| formula | space group | system | method | remark | result |
|---|---|---|---|---|---|
| ZrTiGeSi3 | C2 | (100) surface, 10.9 Å film | PET-OMat-S (machine-learned potential) | - | γ_surf 1.44 J/m^2 |
| rhombohedral ordered CdS0.8Se0.2(11-20) | R3m | 6.3 Å thick film | r2SCAN | - | calculated minimum direct band gap 2.094 eV |
| trigonal Mo3NbSe5Te3 | P3m1 | substitutional As on the Se site (As(Se)) (site 4 of 5), As doping level: 20% | rev-vdW-DF2 | doubtful | mean density of states in a window of roughly ±0.4 eV centred on EF 0.455 states/eV per atom; spin polarization P close to the Fermi level -1.72 % |
| MgCdS2 | P3m1 | (11-20) surface, 8.1 Å film | r²SCAN+D4 | - | calculated minimum direct band gap 3.014 eV |